Au₂Nb₃ (No. 139)
functional: r2SCAN+SOC
ΔH_f: -0.2 eV/atom

Co2PtNi2Al5 (Amm2)
functional: r2SCAN
remark: doubtful: it includes the strain energy of another functional's geometry
ΔH_f: -0.7 eV/atom

TlCuBrI (P3m1)
functional: HSE06
ΔH_f: -0.6 eV/atom

BiNbO4 (P2/c)
functional: SevenNet-0 (machine-learned potential)
ΔH_f: -2.1 eV/atom

Au₂BaGe (No. 194)
functional: SevenNet-l3i5 (machine-learned potential)
ΔH_f: -0.6 eV/atom

NiO₄V (No. 13)
functional: PBEsol
ΔH_f: -1.7 eV/atom

NiP₂U (No. 129)
functional: BEEF-vdW
remark: doubtful
ΔH_f: -0.8 eV/atom

Ga4Al4Sb5As3 (P3m1)
functional: PBEsol
ΔH_f: -0.2 eV/atom